* RuPdPt2Ge4 (Pm): PBEsol mean Pt-site bond distance (CN = 6) 2.554 Å
* monoclinic H4FePtO4 (P2/m): rVV10 mean Pt-site bond distance (CN = 6) 2.319 Å